Computed values

crystal & symmetry & functional & result \\
\hline
monoclinic Sc$_5$Se$_5$S$_2$ & C2/m & DFT (r2SCAN) & interband ε2 (3 eV) 10; interband ε2 (5 eV) 8.9 \\
cubic NbMoCr$_4$ & F-43m & DFT (r2SCAN) & interband ε2 (0.5 eV) 77; interband ε2 (0.75 eV) 45; interband ε2 (1 eV) 39; interband ε2 (1.25 eV) 40; interband ε2 (1.5 eV) 40; interband ε2 (2 eV) 44 \\
ScZr3Ir4 & Pmmm & DFT (r2SCAN) & interband ε2 (3 eV) 15; interband ε2 (5 eV) 14 \\
Ti6O & Cmmm & DFT (r2SCAN) & interband ε2 (0.5 eV) 50; interband ε2 (0.75 eV) 38; interband ε2 (1 eV) 34; interband ε2 (1.25 eV) 30; interband ε2 (1.5 eV) 29; interband ε2 (2 eV) 30 \\